DFT results

Pa3As4 in I-43d
functional: r2SCAN
net magnetic moment μ: 0.4 Bohr magnetons per atom

Mg₂PI in R3̄m
functional: r²SCAN+rVV10
effective mass of electrons: 0.48 m₀

Cs₇AuC₅₈ in P2/m, wavelength: 633, thickness: 10
functional: r²SCAN, from the optical spectrum
free-carrier plasma frequency ω_p: 2.56 eV

C15 CeOs₂
functional: phonons alone in PBEsol, at 300 K
electronic mean free path ℓ at T = 300 K: 3.5 nm

CaF2 in Fm-3m
functional: r²SCAN+rVV10
theoretical energy gap: 8.0 eV
experiment: band gap = 12.0 eV (298 K)

Li₃BeAsS in P4/nmm
functional: r2SCAN
optical dielectric constant: 5.86
lowest optical phonon frequency at Γ: 65 cm^-1
highest phonon frequency at Γ with the non-analytical term correction: 569 cm^-1
frequency of the softest polar mode: 65 cm^-1
static birefringence Δn(0): 2.16

potassium lead tribromide (KPbBr₃) in R3̄
functional: r²SCAN+rVV10
volumetric mass density: 4.27 g/cm^3
E_coh: 3.09 eV per atom

CaEuSnCl₆ in P6̄
functional: r²SCAN+rVV10
remark: the magnetic order is undecided
max. atomic moment: 6.87 μB
net magnetization: 0.38 T
energy of the lowest non-ferromagnetic order relative to the ferromagnetic state: 0.0 meV per magnetic atom